Computed values

## ordered Sr0.25Ca0.75Zn2 (space group #156)
HSE06 results
density of states within about 0.4 eV of the Fermi level: 0.379 states/eV per atom

## Al1 In1 Se3 (space group #160)
PET-OMAD-S+D3(BJ) (machine-learned potential) results
bulk modulus: 47 GPa

## Bi1 N9 (space group #2), C_N defect (site 1 of 9), substitution level 1/36
r2SCAN+D3(BJ) results
substitution energy: 2.19 eV

## RuAsSe (space group P21)
r2SCAN+rVV10 results
hole mass (harmonic mean over directions): 0.850 m_e